Computed values

| formula | system | method | remark | E_a of the reverse step, with the products adsorbed apart as the reference [eV] |
|---|---|---|---|---|
| surface reaction BF2_ads → BF_ads + F_ads on Mo(321) with 23.4 × 10¹⁴ cm⁻² of preadsorbed B | 1.11 nm² cell | rev-vdW-DF2 | this method missed its lab check on clean surfaces' barriers; the surface itself rearranges; the layer rearranges into a lower form than its reference; the layer has a lower arrangement that the search missed; the barrier may be too high, as the path starts above the reactants' lowest state | 0.99 |